First-principles data

1. LaOI (space group P4/nmm), sheet, 1 layer: r2SCAN+rVV10 IP 6.89 eV
2. InAl2As3 (space group P3m1), (11-20) surface, 6.2 Å film: HSE06@PBE IP 5.62 eV
3. ZnSiN2 (space group P3m1), (11-20) surface, 4.6 Å film: DFT-LDA IP 5.93 eV
4. GeSi3H, 2D sheet, with Cl for the outermost H: GGA-PBEsol IP 5.67 eV
5. InN (space group F-43m), (110) surface, 8.9 Å film: HSE IP 5.84 eV
6. CdSiAs2, (11-20) surface slab, about 8 Å thick (on the ordered crystal's own axes), with P for the outermost As: PW91 IP 4.94 eV
7. ZnO, (110) film, about 10 Å thick: GGA-PBE IP 5.99 eV
8. Be2BiI (space group P3m1), (11-20) surface, 4.1 Å film: HSE06+D3(BJ) (remark: doubtful: the cells may differ in a second way, such as a distortion that only some of them made, so their differences needn't come from the stated change) IP 5.62 eV